{"compound": "Mg(NO3)2", "space_group": "Pca21", "method": "r2SCAN", "average Bader volume per Mg atom [Å^3]": 5.0, "average Bader volume per N atom [Å^3]": 5.7, "average Bader volume per O atom [Å^3]": 14.4}
{"compound": "thorium hafnium sulfide (Th8HfS17)", "space_group": "C2/m, No. 12", "method": "r2SCAN", "average Bader volume per Th atom [Å^3]": 20.5, "average Bader volume per Hf atom [Å^3]": 12.7, "average Bader volume per S atom [Å^3]": 26.8}
{"compound": "cesium lithium calcium bromide (CsLi2Ca2Br7)", "space_group": "I4/mmm, No. 139", "method": "r2SCAN+rVV10", "average Bader volume per Cs atom [Å^3]": 41.6, "average Bader volume per Li atom [Å^3]": 4.1, "average Bader volume per Ca atom [Å^3]": 13.1, "average Bader volume per Br atom [Å^3]": 40.3}
{"compound": "intermetallic MgZr2Pd2Zn2", "space_group": "C2/m, No. 12", "method": "r2SCAN", "average Bader volume per Mg atom [Å^3]": 5.9, "average Bader volume per Zr atom [Å^3]": 15.8, "average Bader volume per Pd atom [Å^3]": 25.2, "average Bader volume per Zn atom [Å^3]": 16.9}
{"compound": "intermetallic Mn2Pd3Au4", "space_group": "C2/m, No. 12", "method": "r2SCAN", "average Bader volume per Mn atom [Å^3]": 11.0, "average Bader volume per Pd atom [Å^3]": 16.2, "average Bader volume per Au atom [Å^3]": 18.5}
{"compound": "Rb2OsO2Cl4", "space_group": "I4/mmm, No. 139", "method": "r2SCAN+rVV10", "average Bader volume per Rb atom [Å^3]": 26.4, "average Bader volume per Os atom [Å^3]": 11.8, "average Bader volume per O atom [Å^3]": 18.5, "average Bader volume per Cl atom [Å^3]": 29.5}
{"compound": "KTl2SbF6", "space_group": "P21/c, No. 14", "method": "r2SCAN", "average Bader volume per K atom [Å^3]": 19.3, "average Bader volume per Tl atom [Å^3]": 31.1, "average Bader volume per Sb atom [Å^3]": 15.3, "average Bader volume per F atom [Å^3]": 17.0}
{"compound": "IrSbS", "space_group": "Pca21, No. 29", "method": "r2SCAN", "average Bader volume per Ir atom [Å^3]": 19.0, "average Bader volume per Sb atom [Å^3]": 19.0, "average Bader volume per S atom [Å^3]": 18.0}
{"compound": "Pb2B2O5", "space_group": "P1", "method": "r2SCAN", "average Bader volume per Pb atom [Å^3]": 25.0, "average Bader volume per B atom [Å^3]": 1.4, "average Bader volume per O atom [Å^3]": 13.8}
{"compound": "intermetallic Mn4Pd7Au", "space_group": "P-1, No. 2", "method": "r2SCAN", "average Bader volume per Mn atom [Å^3]": 11.5, "average Bader volume per Pd atom [Å^3]": 16.8, "average Bader volume per Au atom [Å^3]": 17.9}
{"compound": "HgC4N2H4Br2", "space_group": "Imma, No. 74", "method": "r2SCAN+rVV10", "average Bader volume per Hg atom [Å^3]": 20.1, "average Bader volume per C atom [Å^3]": 10.8, "average Bader volume per N atom [Å^3]": 12.5, "average Bader volume per H atom [Å^3]": 5.7, "average Bader volume per Br atom [Å^3]": 35.6}
{"compound": "LaRhIn", "space_group": "C2/m", "method": "r2SCAN", "average Bader volume per La atom [Å^3]": 23.1, "average Bader volume per Rh atom [Å^3]": 23.2, "average Bader volume per In atom [Å^3]": 25.8}